First-principles data

| compound | case | functional | remark | Zr 3d5/2 CLS relative to the substrate component [eV] |
|---|---|---|---|---|
| clean m-ZrO2(-111) | surface Zr atom (bonded to 6 O, and to N of the adsorbate; 1.2 Å below the adsorbate-free surface's top heavy atom) beside reacted trisilylamine (split into SiH3 (on O) and H6NSi2 (on Zr)), 0.75 nm⁻² coverage | HSE06 ΔSCF on r²SCAN+rVV10 geometries | its lab check passed, but had no case like this; other products may be lower; less sure for a transition metal in a compound | -0.29 |